Task: estimate the HLE16 result for zircon-type LuVO4 (space group I41/amd, tetragonal) (uniaxial strain ∥ [110]: +0.5%).
Answer: m_e* 1.63 m0

Q: What does r²SCAN give for GaVO4 (space group C2/m, monoclinic) (remark: doubtful)?
A: The m_e* is 1.86 m0.

Q: What does LAK give for NbF5 (space group P4/n) (at 6 GPa)?
A: The m_e* is 2.50 m0.

Task: estimate the PBEsol result for Mg3ZnPb2S4Se2 (space group P1, triclinic) (using the Mg3ZnCd2S4Se2 cell parameters).
Answer: m_e* 0.78 m0

Task: estimate the PBEsol result for RbK2Cu3P2 (space group R-3m) (+0.75% uniaxial strain along [11-20]) (remark: doubtful).
Answer: m_e* 0.39 m0

Q: What does r2SCAN+D3(BJ) give for InGaSeTe (space group R3m)?
A: The m_e* is 0.11 m0.

Q: What does rVV10 give for C20H17N3O3 (space group P1) (at 2 GPa) (remark: doubtful)?
A: The m_e* is 4.41 m0.

Task: estimate the AM05 result for Rb2GeBr2I2 (space group I4/mmm, tetragonal).
Answer: m_e* 0.18 m0

Q: What does r2SCAN+D3(BJ) give for YOBr (space group R-3m, rhombohedral)?
A: The m_e* is 1.22 m0.

Q: What does HSE06 give for Ga2TeSe4 (space group I4/m, tetragonal) (uniaxial strain ∥ [001]: +1%)?
A: The m_e* is 0.25 m0.

Q: What does HSE06+D3 give for C13H12N2O2 (space group P-1, triclinic) (biaxial ε_∥ = +2.4%, (001) plane)?
A: The m_e* is 7.69 m0.

Task: estimate the TASK result for Ba2GaNbO6 (space group Fm-3m) (remark: doubtful).
Answer: m_e* 1.78 m0

Q: What does vdW-DF3-opt2 give for Na3Ba3Sb2Bi (space group P-62m, hexagonal) (pressure: 3 GPa)?
A: The m_e* is 0.22 m0.

Q: What does mBJ give for C5H5FIN (space group P21/m, monoclinic) (remark: doubtful)?
A: The m_e* is 2.91 m0.

Task: estimate the PBEsol result for LiBa2CuP2 (space group P-6m2, hexagonal) (remark: doubtful: the gap is so narrow that the bands may be inverted).
Answer: m_e* 0.47 m0

Q: What does PBEsol give for AuAlO2 (space group Pna21) (on the lattice of AgAlO2)?
A: The m_e* is 0.73 m0.